Calculated properties

At the DFT-HSE06 level, BaSrScRuO6 (F-43m) (remark: not the ground state) shows a Voigt–Reuss–Hill shear modulus of 99.14 GPa, an E_Hill of 248.2 GPa, a C11 of 314.7 GPa, a C12 of 92.65 GPa, a C44 of 91.91 GPa and a highest spin magnetic moment among all atomic sites of 1.820 Bohr magnetons.

At the DFT-PBEsol level, Si2Ge (P63/mmc) (with the lattice vectors of Ni2Ge) shows a density of electronic states g(E) within roughly 0.2 eV on either side of the Fermi level of 0.389 states/eV per atom.